First-principles data

Within PBEsol, Ba3HfZr2O9 (P4/mmm) (at 3 GPa) is found to have a volume of 14.3 Å³ per atom.
Within r2SCAN+D4, rhombohedral HAsTe$_3$ (R-3) is found to have a density of states within about 0.2 eV of the Fermi level of 0.440 states/eV per atom.